{"formula": "InPOTeSe₂", "sg": "P1, no. 1", "xc": "r2SCAN meta-GGA", "calculated density [g/cc]": 4.417, "mean NN distance [Å]": 2.024, "lattice parameter a [Å]": 5.482, "b-axis length [Å]": 6.106, "c [Å]": 6.340, "average first-shell bond length around the In site [Å]": 2.163}
{"formula": "CaCu₂SiO₄", "sg": "I4̄2m, no. 121", "xc": "r2SCAN meta-GGA", "calculated density [g/cc]": 4.637, "mean NN distance [Å]": 1.837, "lattice parameter a [Å]": 5.060, "c [Å]": 7.253, "avg. NN distance at the O site (3 neighbors) [Å]": 1.912}